Calculated properties

Q: What does r2SCAN give for an O atom (bonded to 2 In, 1 Ga and 1 Zn at 1.82 to 2.25 Å) in amorphous InGaZnO4 (cooled at 270 K/ps) (defect-free, quenched sample 8) (remark: such values missed their lab check; a learned potential made the glass)?
A: The quadrupole coupling C_Q of ¹⁷O is -3.59 MHz and the field-gradient asymmetry η is 0.40.